DFT results

Crystal; Symmetry; Method; Calculated band gap with spin-orbit coupling [eV]
Ca2Ir3; Immm; r2SCAN; 0.00